orthorhombic Y2W3O12 (Pbcn): calculated and measured properties

Density. In the lab it is 4.4 g/cm³. Calculations give 4.24 g/cm³ with HSE06 hybrid DFT, 4.27 g/cm³ with r2SCAN meta-GGA, 4.38 g/cm³ with r²SCAN+rVV10 and 4.26 g/cm³ with r²SCAN+U.

Formation energy. Experiment gives -4740 kJ/mol, or -2.89 eV/atom (formation enthalpy). Calculations give -2.786 eV/atom with r²SCAN+U, -2.829 eV/atom with r²SCAN+rVV10, -2.849 eV/atom with r2SCAN meta-GGA and -2.721 eV/atom with HSE06 hybrid DFT.